Y₂AlF₉ (space group No. 164) | r2SCAN+SOC | spin splitting of the valence band: 0.00 meV | k-linear spin-splitting coefficient of the valence band: 0.00 eV Å | spin-orbit-induced spin splitting in the conduction band: 0.00 meV | spin-splitting parameter α of the conduction band: 0.00 eV Å
C2H2N4O12 (space group P21/c) | r2SCAN+SOC | spin splitting of the valence band: 0.00 meV | k-linear spin-splitting coefficient of the valence band: 0.00 eV Å | spin-orbit-induced spin splitting in the conduction band: 0.00 meV | spin-splitting parameter α of the conduction band: 0.00 eV Å
Li₂MgH₄ (space group No. 55) | r2SCAN+SOC | spin splitting of the valence band: 0.00 meV | k-linear spin-splitting coefficient of the valence band: 0.00 eV Å | spin-orbit-induced spin splitting in the conduction band: 0.00 meV | spin-splitting parameter α of the conduction band: 0.00 eV Å
Ba(OH)F (space group No. 31) | r2SCAN+SOC | spin splitting of the valence band: 0.00 meV | spin-orbit-induced spin splitting in the conduction band: 0.00 meV
CsCl3 (space group R-3m) | r2SCAN+SOC | spin splitting of the valence band: 0.00 meV | k-linear spin-splitting coefficient of the valence band: 0.00 eV Å | spin-orbit-induced spin splitting in the conduction band: 0.00 meV | spin-splitting parameter α of the conduction band: 0.00 eV Å
Rb₂Ag₂TiSe₄ (space group No. 21) | r2SCAN+SOC | spin splitting of the valence band: 16 meV | spin-orbit-induced spin splitting in the conduction band: 0.00 meV | spin-splitting parameter α of the conduction band: 0.06 eV Å
C₁₃H₁₁N₃O₂ (space group No. 9) | r2SCAN+SOC | spin splitting of the valence band: 0.00 meV | spin-orbit-induced spin splitting in the conduction band: 0.00 meV
La₃MgAlTe₇ (space group No. 173) | r2SCAN+SOC | spin splitting of the valence band: 6 meV | k-linear spin-splitting coefficient of the valence band: 0.15 eV Å | spin-orbit-induced spin splitting in the conduction band: 13 meV
TeSe₃O (space group No. 1) | r2SCAN+SOC | spin splitting of the valence band: 73 meV | k-linear spin-splitting coefficient of the valence band: 0.35 eV Å | spin-orbit-induced spin splitting in the conduction band: 110 meV
AgAlSnSe4 (space group Imma) | r2SCAN+SOC | spin splitting of the valence band: 0.00 meV | k-linear spin-splitting coefficient of the valence band: 0.00 eV Å | spin-orbit-induced spin splitting in the conduction band: 0.00 meV | spin-splitting parameter α of the conduction band: 0.00 eV Å
C₆H₃KN₂O₄ (space group No. 9) | r2SCAN+SOC | spin splitting of the valence band: 0.00 meV | spin-orbit-induced spin splitting in the conduction band: 0.00 meV
K5NaP2 (space group P63/mmc) | r2SCAN+SOC | spin splitting of the valence band: 0.00 meV | k-linear spin-splitting coefficient of the valence band: 0.00 eV Å | spin-orbit-induced spin splitting in the conduction band: 0.00 meV | spin-splitting parameter α of the conduction band: 0.00 eV Å
KTeF5 (space group Pbcm) | r2SCAN+SOC | spin splitting of the valence band: 0.00 meV | k-linear spin-splitting coefficient of the valence band: 0.00 eV Å | spin-orbit-induced spin splitting in the conduction band: 0.00 meV | spin-splitting parameter α of the conduction band: 0.00 eV Å
Li₂MgHgI₆ (space group No. 146) | r2SCAN+SOC | spin splitting of the valence band: 4 meV | k-linear spin-splitting coefficient of the valence band: 0.11 eV Å | spin-orbit-induced spin splitting in the conduction band: 61 meV
CsYGeCl₆ (space group No. 149) | r2SCAN+SOC | spin splitting of the valence band: 12 meV | spin-orbit-induced spin splitting in the conduction band: 97 meV
(NH₄)₂SO₃·H₂O (space group No. 14) | r2SCAN+SOC | spin splitting of the valence band: 0.00 meV | k-linear spin-splitting coefficient of the valence band: 0.00 eV Å | spin-orbit-induced spin splitting in the conduction band: 0.00 meV | spin-splitting parameter α of the conduction band: 0.00 eV Å